Br₄Cl₄HfZr (space group P2) by PBE0 (remark: doubtful: it includes the strain energy of another functional's geometry) → mixing energy relative to HfZrCl₈ and HfZrBr₈ in the P2 structure -1.099 meV/atom